## bct In
DFT-LDA results
density of states within about 0.2 eV of the Fermi energy: 0.438 states/eV per atom
mean magnitude of the group velocity on the Fermi surface: 15.34 10⁵ m/s
elastic constant C11: 57.07 GPa
elastic constant C12: 44.29 GPa
elastic constant C13: 46.85 GPa
elastic constant C33: 53.70 GPa
experimental value: C11 = 44.5 GPa (single crystal, 293 K), C12 = 39.5 GPa (single crystal, 293 K), C13 = 40.5 GPa (single crystal, 293 K), C33 = 44.4 GPa (single crystal, 293 K)